rubidium copper gold iodide Rb2CuAuI6 [C2/m, monoclinic] by r2SCAN+rVV10 -> average Bader charge of Rb 0.85 e, average Bader charge of Cu 0.42 e, average Bader charge of Au 0.12 e, average Bader charge of I -0.37 e
Mn5GeSi2 [Amm2, orthorhombic] by DFT (r2SCAN) -> average Bader charge of Mn 0.41 e, average Bader charge of Ge -0.72 e, average Bader charge of Si -0.67 e